Simulation summary

## Y2CF2 (11-20) [No. 164], 10.9 Å film
MS1 results
remark: doubtful: it includes the strain energy of another functional's geometry
surface energy: 1.48 J/m2

## RuAgO4 (010) [No. 2], 4.8 Å film
r2SCAN results
surface energy: 0.42 J/m2

## NaLaSe2 (10-10) [No. 166], 12.5 Å film
HSE06 results
surface energy: 0.80 J/m2

## Fr2ScInCl6 (110) [No. 225], 15.4 Å film
PBEsol results
surface energy: 0.12 J/m2